DFT results

- ZnSnO₃ in No. 12, Bi substituting for Sn, 1-in-6 replacement: DFT (PBEsol) substitutional energy 2.5 eV